## cubic ZnS
DFT-PBE results
remark: doubtful: it includes the strain energy of another functional's geometry
energy of formation: -0.8 eV per atom
expt.: formation enthalpy -203 kJ/mol (β)